Calculated properties

The reaction Ru(tmm)(CO)3 → C7H5O3Ru* + H* (by C-H scission, on the surface's metal atoms; Ru(tmm)(CO)3 = tricarbonyl(trimethylenemethane)ruthenium) at a full inhibitor layer of aniline (bound by aniline → C6H6N* + ½ H2; 4.0 per nm²) on Ru(0001) + (2×2)-O_hcp at θ = 1/4 (A = 1.76 nm² per cell) was studied in r²SCAN+rVV10 (remark: not checked against measurements; an unconfirmed saddle; includes a rearrangement of the surface; the inhibitors move aside, over an unknown barrier), where its ΔETS (vs. separated reactants) equals 1.59 eV, its activation barrier from the adsorbed state equals 2.13 eV and its increase in TS energy caused by the inhibitor, relative to the uninhibited surface, each at its best site equals 3.71 eV.
A full inhibitor layer of phenylphosphonic acid (bound by PhPO3H2 → PC6H6O3* + ½ H2) on bare TiN(100) slab (1.78 nm² slab cell, inhibitor loading 4.5 molecules/nm²) was studied in r²SCAN+rVV10 (remark: its electronic state is in doubt), where its widest opening diameter with the most weakly bound molecule removed equals 1.4 Å, its van der Waals footprint of the molecules as a fraction of the surface area equals 0.99, its widest opening diameter equals 0.8 Å and its mean height of the topmost atoms of the molecules above the surface equals 7.8 Å.